First-principles data

[r2SCAN] AsSO5 (P-1): 2p orbital population per O atom (occupied states) = 4.8, DOS-weighted average of E − E_VBM over occupied O 2p states = -3.95 eV
[r2SCAN+U] double perovskite Ca2CrTaO6: enthalpy of formation = -3.20 eV per atom